Computed values

Compound  System  Method  Remark  ¹⁷O quadrupolar coupling constant C_Q [MHz]  Quadrupole asymmetry parameter η
InGaZnO4 (amorphous, low density, 5.24 g/cm³)  O atom (neighbours Ga at 1.82 Å (which has 5 O), Ga at 1.92 Å (4 O), Zn at 1.97 Å (4 O); 2.48 Å from the defect) at interstitial H (charge -1; as H on metal; nearest metals Ga at 1.6 Å, In at 2.0 Å, Ga at 2.9 Å, Ga at 3.1 Å and Ga at 3.1 Å)  r²SCAN  such values missed their lab check; a learned potential made the glass; usually not the lowest form at this charge; the sign means little, as η is near 1  5.34  0.91